r2SCAN+rVV10 shifted to the HSE06 gap predicts that PbCl2-type barium bromochloride has a direct absorption edge (α = 1 μm⁻¹) of 6.26 eV, a calculated blueshift of the absorption onset from the bandgap of 0.65 eV, a direct absorption edge (α = 10 μm⁻¹) of 6.74 eV, an α_direct at λ = 589 nm of 0.00 per μm and an ideal solar cell efficiency for a 0.5 μm thick absorber with direct absorption only of 0.0 %. r2SCAN+rVV10 predicts that Sb(SO4)2 in P-3m1, no. 164 has a wavelength of the dip in R(λ) of 470 nm and a reflectivity at the bottom of the spectral dip of 3 %. r2SCAN meta-GGA predicts that Y15Si9C in P63mc has a bulk modulus B_0 of 74 GPa. r2SCAN meta-GGA predicts that Sr3Mg3Al8 in Immm, no. 71 has a mean Bader charge on strontium atoms of 1.27 e, a mean Bader charge on magnesium atoms of 0.97 e and a mean Bader charge on aluminum atoms of -0.84 e. r2SCAN meta-GGA predicts that YScPd2Al4 in Amm2, no. 38 has an imaginary part of the interband dielectric function at 3 eV of 10 and an imaginary part of the interband dielectric function at 5 eV of 9.8. r2SCAN meta-GGA predicts that MgSnO3 (magnesium metastannate) in I4/mcm, no. 140 has an ab-plane effective electron mass of 0.26 m_0 and an electron effective mass along c of 0.28 m_0. r2SCAN meta-GGA gives AgC3O4N in Pbca, no. 61 a bulk modulus B_0 of 38 GPa. r2SCAN meta-GGA predicts that Cu2CoGeSe4 in I-4 has a Co–Se nearest-neighbor distance of 2.39 Å, a Cu–Se nearest-neighbor distance of 2.39 Å and a Ge–Se nearest-neighbor distance of 2.42 Å.